Sc2YGaN4 (Pmmm, orthorhombic)
functional: GGA-PBEsol
lattice constant a: 3.174 Å
lattice constant b: 4.634 Å
lattice constant c: 6.294 Å

cubic AlN (110) surface (F-43m, cubic), 15.5 Å film
functional: GGA-PBEsol
electron affinity: 2.95 eV
lab value: AlN (wurtzite, P63mc): electron affinity = 1.9 eV (298 K)